LC-ωPBE gives orthorhombic ScSCl (Pmmn, orthorhombic) a theoretical energy gap of 8.07 eV.
MACE-MPA-0 (machine-learned potential) predicts that orthorhombic Sc-Mn-Al compound Sc2Mn2Al (Immm, orthorhombic) has an E_f of -0.20 eV atom⁻¹.
hybrid DFT (HSE06) predicts that rhombohedral sodium telluride NaTe (R3m, rhombohedral) has a theoretical energy gap of 0.91 eV.
DFT (r2SCAN) predicts that rhombohedral lithium iron zirconium oxide LiFeZr2O6 (R3, rhombohedral) (remark: doubtful) has an electron band mass of 4.21 m0.
DFT (LDA) predicts that orthorhombic KNbO3 (+1.6% equibiaxial strain in (010)) has a theoretical minimum direct energy gap of 2.843 eV.
DFT (r2SCAN) predicts that monoclinic Sn3STe2 (Cm, monoclinic) has a ρ of 5.838 g/cm^3, an average nearest-neighbour interatomic distance of 2.874 angstrom, a lattice parameter a of 7.914 angstrom, a length of lattice vector b of 4.369 angstrom, a c lattice constant of 10.59 angstrom and a β angle of the conventional unit cell of 91.51 deg.
AM05 gives tetragonal ordered Ga0.2In0.8P0.4As0.6 (I-4m2, tetragonal) (remark: doubtful: the gap is so narrow that the bands may be crossed or inverted) a theoretical energy gap of 0.06 eV.
r2SCAN+D3(BJ) predicts that tetragonal LaNaOSe (P4/nmm, tetragonal) (remark: doubtful) has an electron band mass of 0.54 m0.